First-principles data

r²SCAN gives MnSe (R-3m) a largest local magnetic moment (spin contribution) of 4.347 μ_B. GFN1-xTB (tight binding) predicts that SnSi3CGe3 (Cm) has a volume per atom of 20.1 Å^3/atom. PBEsol predicts that rhombohedral Ta4Nb3C7 (R3m, #160) (+2% equibiaxial strain in (0001), other strain components zero) has a density of states within about 0.4 eV of the Fermi energy of 0.343 states/eV per atom, a strain-induced change in total energy of 20.47 meV atom⁻¹ and a direction-averaged in-plane stress σip (positive for tension) of 14.40 GPa. PBEsol+D3 gives orthorhombic ordered Cd0.5Hg0.5Se (Pmn21, #31) (remark: doubtful: this method may have relaxed the cell to another structure than the given one) a calculated bandgap energy of 0.25 eV. r²SCAN predicts that rhombohedral ordered Ge0.125Si0.875 (R3, #146) (+2.4% equibiaxial strain in (0001), other strain components zero) has a strain-induced change in total energy of 14.04 meV atom⁻¹ and a direction-averaged in-plane stress σip (positive for tension) of 4.786 GPa. PBEsol gives hexagonal Au4In (P-6m2, #187) a lowest optical phonon frequency at Γ (imaginary shown as negative) of 18.09 cm^-1. HSE03 gives rutile TiO2 (P42/mnm) (at 4.5 GPa) a calculated bandgap energy of 3.00 eV. Experiment gives TiO2 (rutile, P42/mnm) at ambient pressure a band gap of 3.0 eV (direct). PBE predicts that PX-phase lead titanate has a me* of 1.09 m_0.